{"compound": "F-passivated 2×1 Si(100) surface with each dimer atom capped by a single F", "system": "one impact of a neutral 25 eV Kr atom, incident along the surface normal, on a trajectory passing 1.31 Å from the Si atom 2.5 Å below the top and 0.63 Å from the Si atom 3.9 Å below the top, substrate at 0 K", "method": "r²SCAN", "remark": "not checked against measurements; one trajectory, not a mean", "lasting energy change (of the relaxed slab holding the Kr and whatever left it, at rest, over the untouched slab and the free projectile) [eV]": 6.63}